At the PBEsol ΔSCF on r2SCAN+rVV10 geometries level, a surface Al atom (bonded to 2 F and O, and to 2 F of the adsorbate; level with the adsorbate-free surface's top heavy atom) beside reacted MoF6 (turned into F6MoO (with O from the slab, on Al)) on amorphous Al2O3 with 7.2 F per nm² (coverage 0.90 per nm²) (remark: its lab check passed, but had no case like this; one small patch, and a learned potential made the glass; the surface is metastable, as it has a lower form; other products may be lower) shows an Al 2p3/2 binding energy shift relative to the substrate peak of 0.56 eV.